First-principles data

We ran HSE06 on monoclinic Al2As4Ba2Sr (space group #12) and found that its high-frequency relative permittivity is 8.54, its refraction index is 2.92, its Δn is 0.241, its reflectance R (hν < E_g) is 0.240 and its electronic contribution to the polarizability is 42.9 Å³ per formula unit.
We ran r2SCAN + SOC on positive charge carriers (holes) in trigonal BaO6TeTi (space group #149) and found that its peak thermoelectric power factor per relaxation time at 300 K is 14 ×10¹⁰ W/(m K² s), its peak thermoelectric power factor per relaxation time at 600 K is 19 ×10¹⁰ W/(m K² s) and its peak thermoelectric power factor per relaxation time at 900 K is 19 ×10¹⁰ W/(m K² s).
We ran r2SCAN on La4CuO7 (space group C2/m) (remark: without LO-TO splitting) and found that its highest optical phonon frequency at Γ is 525 cm-1.
When orthorhombic phosphorus(V) bromide (space group #57) is calculated with r2SCAN+rVV10, the vibrational contribution to the free energy at 50 K is 26 meV/atom, the vibrational contribution to the free energy at 100 K is 18 meV/atom, the vibrational contribution to the free energy at 200 K is -11 meV/atom, the vibrational contribution to the free energy at 298 K is -51 meV/atom, the vibrational contribution to the free energy at 600 K is -215 meV/atom and the vibrational contribution to the free energy at 1000 K is -492 meV/atom.
When n-type carriers in trigonal BaO6PtTe (space group #149) is calculated with HSE06 + SOC, the S at carrier concentration 1e+18 cm⁻³ and T = 900 K is -759 μV/K, the S at carrier concentration 1e+19 cm⁻³ and T = 900 K is -561 μV/K, the S at carrier concentration 1e+20 cm⁻³ and T = 900 K is -365 μV/K and the S at carrier concentration 1e+21 cm⁻³ and T = 900 K is -181 μV/K.
When Li2CrVO4 (space group C2/m) (at 300 K) is calculated with r2SCAN+U, the 50% thermal conductivity accumulation frequency is 139 cm-1 and the 90% thermal conductivity accumulation frequency is 292 cm-1.
We ran r2SCAN on Ba2MnReO6 (space group Fm-3m) and found that its μ_Mn is 4.11 μ_B and its μ_Re is -0.37 μ_B.
When cubic AlCr4CuTe8 (space group #216) (at 300 kelvin) is calculated with r2SCAN+rVV10, the 50% thermal conductivity accumulation frequency is 37 cm-1 and the 90% thermal conductivity accumulation frequency is 77 cm-1.
We ran r2SCAN on Mn5Si3-type Si3Y5 and found that its thermal pressure slope ∂P_th/∂T along a at 300 K is 2.0 MPa/K, its temperature derivative of thermal pressure in the b direction at 300 K is 2.0 MPa/K and its c-axis thermal pressure coefficient at 300 K is 2.1 MPa/K.
We ran r2SCAN on Ti3GeO8 (space group C222) and found that its static k value is 27.7.
We ran r2SCAN+rVV10 on CaLa2Se4 (space group I-42d) and found that its 298 K rms displacement ⟨u_c²⟩^(1/2) of calcium atoms is 0.138 angstrom, its square root of the mean-square displacement (MSD) of Ca along an axis normal to c at 298 K is 0.099 angstrom, its 298 K rms displacement ⟨u_c²⟩^(1/2) of lanthanum atoms is 0.086 angstrom, its square root of the mean-square displacement (MSD) of La along an axis normal to c at 298 K is 0.089 angstrom, its 298 K rms displacement ⟨u_c²⟩^(1/2) of selenium atoms is 0.093 angstrom and its square root of the mean-square displacement (MSD) of Se along an axis normal to c at 298 K is 0.092 angstrom.
When orthorhombic BaIn2O4 (space group #62) (at 600 kelvin) is calculated with r2SCAN, the cubic-to-harmonic force ratio in percent at classical thermal displacements is 24, the four-phonon scattering as a percentage of all scattering of heat-carrying phonons is 7 and the percentage contribution of tunneling to thermal conductivity is 18.
We ran r2SCAN + SOC on n-type carriers in monoclinic P3Sr (space group #12) (remark: The undoped crystal's own electrons and holes change the coefficient by 10 μV/K or more up to 10¹⁸ per cm³ at 600 K and up to 10¹⁹ at 900 K, and the second set's often at heavier doping and lower temperature too. Those values hang on the gap, and on giving electrons and holes the same relaxation time. r2SCAN usually makes a gap too narrow. HSE06 gives these bands a gap of 0.96 eV) and found that its S at carrier concentration 1e+18 cm⁻³ and T = 600 K is -478 μV/K, its S at carrier concentration 1e+19 cm⁻³ and T = 600 K is -358 μV/K, its S at carrier concentration 1e+20 cm⁻³ and T = 600 K is -184 μV/K and its S at carrier concentration 1e+21 cm⁻³ and T = 600 K is -53 μV/K.
We ran r2SCAN+rVV10 on orthorhombic Ag2Se2SnTe (space group #36) (remark: may be too low, without LO-TO splitting) and found that its phonon cutoff frequency is 254 cm-1.
When orthorhombic GeIn3O6 (space group #36) (at 300 kelvin) is calculated with r2SCAN (remark: metallic, and in good metals electrons carry most of the heat; the lattice part leaves out scattering by electrons, so may be too high), the κ_el at 300 K from the Wiedemann–Franz relation is 23 W/mK, the lattice component of thermal conductivity (κ_l) is 3.5 W/mK, the lattice thermal conductivity without isotope scattering is 3.5 W/mK, the κ_lat (grain size 100 nm) is 2.5 W/mK, the lattice thermal diffusivity is 1.3 mm²/s, the volumetric heat capacity at constant volume is 2.61 MJ/(m³ K) and the heat-capacity-weighted phonon–phonon linewidth in per cent of frequency is 3.5.
We ran HSE06 + SOC on monoclinic PSiZn (space group #12) and found that its undoped electrical conductivity over relaxation time along the best-conducting direction at 300 K is 0.0029 ×10¹⁸ per Ω m s, its undoped electrical conductivity over relaxation time along the best-conducting direction at 600 K is 0.25 ×10¹⁸ per Ω m s, its undoped electrical conductivity over relaxation time along the best-conducting direction at 900 K is 1.4 ×10¹⁸ per Ω m s, its undoped electrical conductivity normalised by relaxation time τ (second principal axis, 300 K) is 0.0014 ×10¹⁸ per Ω m s, its undoped electrical conductivity normalised by relaxation time τ (second principal axis, 600 K) is 0.12 ×10¹⁸ per Ω m s and its undoped electrical conductivity normalised by relaxation time τ (second principal axis, 900 K) is 0.67 ×10¹⁸ per Ω m s.
We ran r2SCAN on tetragonal cerium fluorosulfide (space group #129) (at 600 kelvin) and found that its a-axis lattice thermal conductivity is 2.4 W/mK, its lattice thermal conductivity κ_l in the b direction is 2.4 W/mK and its phonon thermal conductivity parallel to c is 2.2 W/mK.
When orthorhombic lithium magnesium germanate (space group #31) (at 300 kelvin) is calculated with r2SCAN, the phonon frequency below which 50% of the heat is carried for a grain size of 100 nm is 116 cm-1 and the phonon frequency below which 90% of the heat is carried for a grain size of 100 nm is 311 cm-1.
When monoclinic Ca6SSe5 (space group #12) (at 300 kelvin) is calculated with r2SCAN+rVV10, the Λ_median of heat-carrying phonons is 51 nm, the κ-weighted median phonon speed is 2.6 km s⁻¹ and the median lifetime of the phonons responsible for heat conduction is 19 ps.
We ran r2SCAN+rVV10 on tetragonal Al2MgTe4 (space group #82) and found that its Al–Te nearest-neighbor distance is 2.63 angstrom and its Mg–Te nearest-neighbor distance is 2.80 angstrom.
When AgCrO4 (space group Cmcm) is calculated with PBEsol+U (remark: has imaginary modes), the high-frequency relative permittivity is 13.3, the refraction index is 3.64, the Δn is 1.509, the reflectance R (hν < E_g) is 0.324, the electronic contribution to the polarizability is 16.5 Å³ per formula unit and the maximum polar LO phonon wavenumber is 929 cm-1.
When MgZn2Se3 (space group Cc) is calculated with r2SCAN (remark: without LO-TO splitting), the highest optical phonon frequency at Γ is 299 cm-1.
We ran HSE06 + SOC on n-type carriers in tetragonal BiFMgO2 (space group #99) and found that its S at carrier concentration 1e+18 cm⁻³ and T = 900 K is -536 μV/K, its S at carrier concentration 1e+19 cm⁻³ and T = 900 K is -339 μV/K and its S at carrier concentration 1e+20 cm⁻³ and T = 900 K is -153 μV/K.
We ran r2SCAN on hexagonal BBaF10P (space group #189) and found that its max. electronic part of the linear EO coefficient r is 0.04 pm/V.